Calculated properties

PET-OMAD-S (machine-learned potential) run on Sr3Sc2O6 in I4/mmm, +2.25% shear strain between [100] and [001] finished: E(ε) − E(0) = 0.959 meV/atom, shear stress = 0.976 GPa
HSE run on RbMgBiCl6 in P312, at 3 GPa finished: calculated bandgap = 4.97 eV